First-principles data

Formula; Space group; Functional; Result
ScNiZn5; P4/mmm, #123; r²SCAN; "unscreened plasma energy of free electrons 5.40 eV; least unscreened plasma energy over polarisations 5.24 eV; lowest plasmon 13.26 eV; plasmonic quality −ε1/ε2 at 633 nm 0.46; sunlight absorbed by an opaque piece 33 %; daylight through a 10 nm film 27 %"
Ru5Rh; Amm2; r²SCAN; "unscreened plasma energy of free electrons 7.08 eV; least unscreened plasma energy over polarisations 5.97 eV; lowest plasmon 10.56 eV; plasmonic quality −ε1/ε2 at 633 nm 0.01; sunlight absorbed by an opaque piece 26 %; daylight through a 10 nm film 6 %"
CaLa2Pt4Ge3; P-4m2, #115; r²SCAN; "unscreened plasma energy of free electrons 3.63 eV; least unscreened plasma energy over polarisations 3.17 eV; lowest plasmon 13.41 eV; sunlight absorbed by an opaque piece 48 %; daylight through a 10 nm film 39 %; width of hyperbolic range 0.00 eV"
SrLa2MgIr; P4/mmm, #123; r²SCAN; "unscreened plasma energy of free electrons 3.13 eV; least unscreened plasma energy over polarisations 2.67 eV; lowest plasmon 10.86 eV; sunlight absorbed by an opaque piece 44 %; daylight through a 10 nm film 29 %; width of hyperbolic range 0.00 eV"
Mg2In6Sn; C2/m, #12; r²SCAN; "unscreened plasma energy of free electrons 6.73 eV; least unscreened plasma energy over polarisations 5.90 eV; lowest plasmon 11.42 eV; plasmonic quality −ε1/ε2 at 633 nm 1.7; sunlight absorbed by an opaque piece 14 %; daylight through a 10 nm film 14 %"
AgMnOTe; P4/nmm, #129; r²SCAN; "unscreened plasma energy of free electrons 3.62 eV; least unscreened plasma energy over polarisations 0.10 eV; lowest plasmon 1.91 eV; width of clear window above plasmon 0.07 eV; sunlight absorbed by an opaque piece 52 %; daylight through a 10 nm film 75 %"
Ca3LaPt2; Pmc21, #26; r²SCAN; "unscreened plasma energy of free electrons 2.08 eV; least unscreened plasma energy over polarisations 1.87 eV; lowest plasmon 10.45 eV; plasmonic quality −ε1/ε2 at 633 nm 0.65; sunlight absorbed by an opaque piece 43 %; daylight through a 10 nm film 44 %"
YIrAl4Ge2; R-3m; r²SCAN; "unscreened plasma energy of free electrons 3.75 eV; least unscreened plasma energy over polarisations 2.96 eV; lowest plasmon 16.59 eV; sunlight absorbed by an opaque piece 49 %; daylight through a 10 nm film 18 %; width of hyperbolic range 0.00 eV"
ScZnSn; P63/mmc, #194; r²SCAN; "unscreened plasma energy of free electrons 4.09 eV; least unscreened plasma energy over polarisations 3.63 eV; lowest plasmon 14.22 eV; plasmonic quality −ε1/ε2 at 633 nm 0.04; sunlight absorbed by an opaque piece 43 %; daylight through a 10 nm film 25 %"
La4SnTe2S; Imma; r2SCAN+rVV10; "unscreened plasma energy of free electrons 2.90 eV; least unscreened plasma energy over polarisations 2.73 eV; lowest plasmon 13.26 eV; sunlight absorbed by an opaque piece 63 %; daylight through a 10 nm film 48 %; width of hyperbolic range 0.00 eV"
Ca2YIn3; P4/mmm, #123; r²SCAN; "unscreened plasma energy of free electrons 4.58 eV; least unscreened plasma energy over polarisations 3.83 eV; lowest plasmon 11.74 eV; plasmonic quality −ε1/ε2 at 633 nm 0.12; sunlight absorbed by an opaque piece 38 %; daylight through a 10 nm film 20 %"
MnFe4SiB2; I4/mcm; r²SCAN; "unscreened plasma energy of free electrons 3.56 eV; plasmonic quality −ε1/ε2 at 633 nm 0.08; sunlight absorbed by an opaque piece 42 %; daylight through a 10 nm film 24 %; mean interband ε2 from 800 to 2500 nm 37"
Pd5AuAs2; Immm, #71; r²SCAN; "unscreened plasma energy of free electrons 4.31 eV; least unscreened plasma energy over polarisations 3.83 eV; plasmonic quality −ε1/ε2 at 633 nm 0.51; sunlight absorbed by an opaque piece 36 %; daylight through a 10 nm film 32 %; width of hyperbolic range 0.00 eV"
SrYZn10; Pmmm, #47; r²SCAN; "unscreened plasma energy of free electrons 5.17 eV; least unscreened plasma energy over polarisations 4.52 eV; lowest plasmon 11.71 eV; plasmonic quality −ε1/ε2 at 633 nm 0.06; sunlight absorbed by an opaque piece 37 %; daylight through a 10 nm film 18 %"
ScZrCu; Fmmm, #69; r²SCAN; "unscreened plasma energy of free electrons 2.64 eV; least unscreened plasma energy over polarisations 2.32 eV; lowest plasmon 14.04 eV; plasmonic quality −ε1/ε2 at 633 nm 0.64; sunlight absorbed by an opaque piece 35 %; daylight through a 10 nm film 25 %"
Mg4Pt5In; P4/mmm, #123; r²SCAN; "unscreened plasma energy of free electrons 6.44 eV; least unscreened plasma energy over polarisations 6.11 eV; lowest plasmon 15.80 eV; plasmonic quality −ε1/ε2 at 633 nm 0.51; sunlight absorbed by an opaque piece 32 %; daylight through a 10 nm film 29 %"
Pd6GaTe; P4/mmm; r²SCAN; "unscreened plasma energy of free electrons 3.03 eV; least unscreened plasma energy over polarisations 2.38 eV; plasmonic quality −ε1/ε2 at 633 nm 0.21; sunlight absorbed by an opaque piece 38 %; daylight through a 10 nm film 16 %; width of hyperbolic range 0.00 eV"
LaRhGa2Si; Imm2, #44; r²SCAN; "unscreened plasma energy of free electrons 3.82 eV; least unscreened plasma energy over polarisations 3.66 eV; lowest plasmon 14.70 eV; sunlight absorbed by an opaque piece 45 %; daylight through a 10 nm film 21 %; width of hyperbolic range 0.00 eV"
YPt4Au; F-43m, #216; r²SCAN; "unscreened plasma energy of free electrons 5.26 eV; sunlight absorbed by an opaque piece 38 %; daylight through a 10 nm film 18 %; mean interband ε2 from 800 to 2500 nm 34"
BaGa2Si2; Cmcm; r²SCAN; "unscreened plasma energy of free electrons 2.17 eV; least unscreened plasma energy over polarisations 1.79 eV; lowest plasmon 12.58 eV; sunlight absorbed by an opaque piece 51 %; daylight through a 10 nm film 15 %; width of hyperbolic range 0.00 eV"
MgRu2Al10; Cmcm, #63; r²SCAN; "unscreened plasma energy of free electrons 2.37 eV; least unscreened plasma energy over polarisations 2.12 eV; lowest plasmon 17.40 eV; sunlight absorbed by an opaque piece 42 %; daylight through a 10 nm film 13 %; width of hyperbolic range 0.00 eV"
LaNi4Al; Cmmm; r²SCAN; "unscreened plasma energy of free electrons 3.42 eV; least unscreened plasma energy over polarisations 3.04 eV; lowest plasmon 13.77 eV; plasmonic quality −ε1/ε2 at 633 nm 0.38; sunlight absorbed by an opaque piece 36 %; daylight through a 10 nm film 25 %"
La2ZrIr4Ge3; P-4m2; r²SCAN; "unscreened plasma energy of free electrons 3.02 eV; least unscreened plasma energy over polarisations 2.32 eV; lowest plasmon 15.32 eV; sunlight absorbed by an opaque piece 52 %; daylight through a 10 nm film 28 %; width of hyperbolic range 0.00 eV"
TaCrGaC; P63mc, #186; r²SCAN; "unscreened plasma energy of free electrons 2.67 eV; least unscreened plasma energy over polarisations 1.06 eV; lowest plasmon 20.23 eV; sunlight absorbed by an opaque piece 46 %; daylight through a 10 nm film 21 %; width of hyperbolic range 0.00 eV"